Computed values

lead monoxide, 2D sheet
functional: HSE06
IP: 5.26 eV